Calculated properties

## C vacancy with added 4 H near the interface of nitrided SiO2 on the polar faces of 4H-SiC, 3.8 Å into the 4H-SiC from interface 1, the Si face, (0001), of 4H-SiC against nitrided SiO2
r2SCAN results
remark: one site in one model; not checked against measurements
Eb relative to 4 free H atoms (positive if bound), at fixed charge q = +2: 8.02 eV
Eb relative to 4 free H atoms (positive if bound), at fixed charge q = +1: 7.98 eV
Eb relative to 4 free H atoms (positive if bound), at fixed charge q = 0: 9.85 eV
binding energy (positive if bound) relative to 4 free H atoms (Fermi level at the VBM of 4H-SiC): 8.02 eV
binding energy (positive if bound) relative to 4 free H atoms (Fermi level at mid-gap of 4H-SiC): 9.84 eV
binding energy (positive if bound) relative to 4 free H atoms (Fermi level at the CBM of 4H-SiC): 8.85 eV